Calculated properties

compound, space group, functional, net magnetic moment [μB per atom]
Ag2HgSiSe3S, Cm, r2SCAN+rVV10, 0.00
ZnBeTe2, Pmc2_1, DFT (r2SCAN), 0.00
Ca2Bi3SbO12, P312, HSEsol, 0.00
Al3SbP2, I-4m2, r2SCAN+rVV10, 0.00